First-principles data

Ta₃InC in Cmcm, no. 63 | r²SCAN | electronic density of states at the Fermi level N(E_F) 0.40 per eV per atom